Computed values

Task: estimate the rev-vdW-DF2 result for Al(MeCp)Cl adsorbed on Al/Sc-terminated Al3Sc(111).
Answer: r(Al–Cl) within the adsorbate 2.27 Å

Q: What does DFT (r2SCAN) give for an O atom (bonded to 2 Ga and 1 Zn at 1.85 to 2.12 Å) in amorphous gallium zinc oxide with an atomic Ga:Zn ratio of 5:1 (no defects, quench #1) (remark: such values missed their lab check; a learned potential made the glass)?
A: The ¹⁷O quadrupole coupling C_Q (eQV_zz/h) is 5.68 MHz and the η_Q is 0.47.